Simulation summary

| Crystal | Symmetry | System | Theory | Remark | Result |
|---|---|---|---|---|---|
| cubic CdTe | No. 216 | undissociated 60° dislocation, Burgers vector 1/2⟨110⟩, line along ⟨110⟩, glide plane (111), lowest core structure found, dipole array with cores 22 Å apart | HSE06 on r2SCAN geometries | this method missed its lab check | highest filled level above the bulk valence band (over both cores, with a bulk gap of 1.52 eV) 0.61 eV; lowest empty level above the bulk valence band (over both cores, with a bulk gap of 1.52 eV) 1.43 eV |
| SiH4* + Cl* → SiH3* + HCl* on Rh(111) (6.0 Cl/nm² precoverage) | - | 1.01 nm² cell | RPBE//rev-vdW-DF2 | a bond is so stretched that an adsorbate may be little more than its pieces; an adsorbed state may be short-lived | reverse activation barrier from the separately adsorbed products 0.69 eV |